Calculated properties

CsCNS (Pnma), (100) surface, 4.0 Å film / HSE06@PBE / E_vac − E_CBM 1.39 eV
(110) CaV2O6 surface (C2/m), 13.8 Å film / PBE / E_vac − E_CBM 4.76 eV
(100) LiBiSeTe surface (Pmn2_1), 8.9 Å film / LDA / E_vac − E_CBM 4.51 eV
SrTe, (110) film, about 9 Å thick, with Pb for the outermost Sr / r²SCAN / E_vac − E_CBM 4.09 eV
(0001) α-quartz BeF2 surface, 7.0 Å film / HSE06@PBE / E_vac − E_CBM 2.12 eV
(0001) K3P surface (P6_3/mmc), 15.2 Å film / PBE / E_vac − E_CBM 1.85 eV
(11-20) ordered ZnS0.5Se0.5 surface (R3m), 3.9 Å film / HSE06@PBE / E_vac − E_CBM 2.99 eV
CdTe, (10-10) film, about 12 Å thick, with Se for the outermost Te / revTPSS / E_vac − E_CBM 4.14 eV
(0001) beta-Ge3N4 surface, 4.6 Å film / PBE / E_vac − E_CBM 5.58 eV
TiSnS4, sheet / LAK / E_vac − E_CBM 6.27 eV
(11-20) ordered AlP0.5As0.5 surface (R3m), 6.0 Å film / SCAN / E_vac − E_CBM 5.12 eV
(001) Ruddlesden-Popper Ba2SnO4 surface (I4/mmm), 13.2 Å film / PW91 / E_vac − E_CBM 1.21 eV